| compound | space group | system | functional | remark | E_f [eV] |
|---|---|---|---|---|---|
| Y2AuZn5 | P2_1/m | point defect Vac_Zn^0 (5-fold site), 32-atom supercell, referenced to the pure elements | BLYP | doubtful: it includes the strain energy of another functional's geometry | 0.87 |
| NbW2MoS8 | Pmm2 | neutral S-on-W antisite (site 1 of 2), 24-atom cell, from the pure elements | r²SCAN+D3(BJ) | - | 5.81 |
| La2Ir3ZnGe4 | C222 | neutral Ge vacancy (site 1 of 3), 30-atom cell, from the pure elements | r2SCAN meta-GGA | - | 2.12 |
| MgZrAuAg | F-43m | point defect Ag_Mg^0, 32-atom supercell, referenced to the pure elements | DFT (PBEsol) | - | 0.67 |
| K2NaInAs2 | C2/c | point defect K_In^0, 24-atom supercell, referenced to the pure elements | PET-OMat-S (machine-learned potential) | - | 1.93 |
| Hf4TiCN4 | I4/m | neutral N interstitial, 30-atom cell, from the pure elements | SevenNet-0 (machine-learned potential) | - | 1.18 |
| Mn2AuN | R-3m | neutral Au vacancy, 28-atom cell, from the pure elements | r2SCAN meta-GGA | - | 1.41 |
| NbW2Mo3Co7 | R3m | neutral Co-on-Nb antisite, 52-atom cell, from the pure elements | MACE-MPA-0 (machine-learned potential) | - | 0.59 |
| Al5PAs2Sb2 | R3m | point defect Cu_i^0, 40-atom supercell, referenced to the pure elements | SevenNet-0 (machine-learned potential) | - | 0.59 |
| In4Ga3N7 | R3m | point defect Vac_N^0 (site 5 of 7), 42-atom supercell, referenced to the pure elements | HSE06 hybrid DFT | doubtful: it includes the strain energy of another functional's geometry | 1.60 |
| InAl3As2Sb2 | P-4m2 | point defect Vac_Al^0 (next to 2 As and 2 Sb), 32-atom supercell, referenced to the pure elements | r²SCAN+SOC | doubtful: it includes the strain energy of another functional's geometry | 3.33 |
| SrI4 | P-1 | point defect Vac_Sr^0, in the strontium-rich limit, using a cell of 30 atoms | optB88-vdW | doubtful: it includes the strain energy of another functional's geometry | 6.67 |
| Zr2CoNi9 | P4/mmm | point defect Vac_Ni^0 (site 1 of 4), 48-atom supercell, referenced to the pure elements | r2SCAN meta-GGA | - | 1.81 |
| CdHg5Te6 | P3m1 | point defect Hg_Te^0 (site 3 of 6), 36-atom supercell, referenced to the pure elements | r2SCAN meta-GGA | doubtful | 1.69 |
| SrLa2InN | P4/mmm | neutral La-on-Sr antisite, 30-atom cell, from the pure elements | r²SCAN+D3(BJ)-ATM | - | -0.54 |
| Ti6PdSb2 | P31m | point defect Vac_Sb^0, 27-atom supercell, referenced to the pure elements | PET-OMat-S (machine-learned potential) | - | 3.38 |